First-principles data

AlU2 (space group No. 12) by r²SCAN -> magnetic moment per atom 0.00 Bohr magnetons per atom